Simulation summary

tetragonal AgCuHgGeS₄ in I-4 was studied in NEVPT2, where its position of the ⁴A_2(⁴F) → ⁴T_1(⁴F) band of Co²⁺ equals 0.737 eV and its energy of the ⁴T_1(⁴P) absorption band of Co²⁺ equals 2.35 eV.
Within NEVPT2, chalcopyrite cadmium silicon arsenide is found to have a position of the ⁴A_2(⁴F) → ⁴T_1(⁴F) band of Co²⁺ of 0.862 eV and an energy of the ⁴T_1(⁴P) absorption band of Co²⁺ of 2.37 eV.
Within NEVPT2, cubic ordered Mg₀.₇₅Zn₀.₂₅Se in P-43m is found to have a position of the ⁴A_2(⁴F) → ⁴T_1(⁴F) band of Co²⁺ of 0.742 eV and an energy of the ⁴T_1(⁴P) absorption band of Co²⁺ of 2.30 eV.
MgAl2SnN4 in Pmn21 was studied in NEVPT2, where its position of the ⁴A_2(⁴F) → ⁴T_1(⁴F) band of Co²⁺ equals 0.871 eV and its energy of the ⁴T_1(⁴P) absorption band of Co²⁺ equals 2.38 eV.
Within NEVPT2, rhombohedral ordered Hg₀.₈Zn₀.₂S in R3m is found to have a position of the ⁴A_2(⁴F) → ⁴T_1(⁴F) band of Co²⁺ of 0.694 eV and an energy of the ⁴T_1(⁴P) absorption band of Co²⁺ of 2.28 eV.
Within NEVPT2, orthorhombic CdBeSe₂ in Pna2₁ is found to have a position of the ⁴A_2(⁴F) → ⁴T_1(⁴F) band of Co²⁺ of 0.702 eV and an energy of the ⁴T_1(⁴P) absorption band of Co²⁺ of 2.29 eV.
Within NEVPT2, rhombohedral ordered Hg₀.₅Cd₀.₅Te₀.₅S₀.₅ in R3m is found to have a position of the ⁴A_2(⁴F) → ⁴T_1(⁴F) band of Co²⁺ of 0.604 eV and an energy of the ⁴T_1(⁴P) absorption band of Co²⁺ of 2.23 eV.
Within NEVPT2, HgCdAsI in Pmma is found to have a position of the ⁴A_2(⁴F) → ⁴T_1(⁴F) band of Co²⁺ of 0.569 eV and an energy of the ⁴T_1(⁴P) absorption band of Co²⁺ of 2.21 eV.
Within NEVPT2, AgHg2GaS4 in I-42m is found to have a position of the ⁴A_2(⁴F) → ⁴T_1(⁴F) band of Co²⁺ of 0.797 eV and an energy of the ⁴T_1(⁴P) absorption band of Co²⁺ of 2.33 eV.
tetragonal BeCdGe₂P₄ in I-4 was studied in NEVPT2, where its position of the ⁴A_2(⁴F) → ⁴T_1(⁴F) band of Co²⁺ equals 1.176 eV and its energy of the ⁴T_1(⁴P) absorption band of Co²⁺ equals 2.51 eV.
monoclinic Mg₂ZnTe₃ in Cc was studied in NEVPT2, where its position of the ⁴A_2(⁴F) → ⁴T_1(⁴F) band of Co²⁺ equals 0.662 eV and its energy of the ⁴T_1(⁴P) absorption band of Co²⁺ equals 2.26 eV.
Zn3Se2S in Cmc21 was studied in NEVPT2, where its position of the ⁴A_2(⁴F) → ⁴T_1(⁴F) band of Co²⁺ equals 0.819 eV and its energy of the ⁴T_1(⁴P) absorption band of Co²⁺ equals 2.35 eV.
Within NEVPT2, orthorhombic cesium zinc phosphate in Pna2₁ is found to have a position of the ⁴A_2(⁴F) → ⁴T_1(⁴F) band of Co²⁺ of 0.886 eV and an energy of the ⁴T_1(⁴P) absorption band of Co²⁺ of 2.50 eV.
Within NEVPT2, tetragonal BeCdSn₂P₄ in I-4 is found to have a position of the ⁴A_2(⁴F) → ⁴T_1(⁴F) band of Co²⁺ of 1.047 eV and an energy of the ⁴T_1(⁴P) absorption band of Co²⁺ of 2.43 eV.
Within NEVPT2, Cd3Zn2TeS4 in Imm2 is found to have a position of the ⁴A_2(⁴F) → ⁴T_1(⁴F) band of Co²⁺ of 0.741 eV and an energy of the ⁴T_1(⁴P) absorption band of Co²⁺ of 2.29 eV.
Within NEVPT2, orthorhombic Zn₂TiON₂ in Cmc2₁ is found to have a position of the ⁴A_2(⁴F) → ⁴T_1(⁴F) band of Co²⁺ of 0.908 eV and an energy of the ⁴T_1(⁴P) absorption band of Co²⁺ of 2.49 eV.
Within NEVPT2, AgMg2AlSe4 in I-42m is found to have a position of the ⁴A_2(⁴F) → ⁴T_1(⁴F) band of Co²⁺ of 0.743 eV and an energy of the ⁴T_1(⁴P) absorption band of Co²⁺ of 2.30 eV.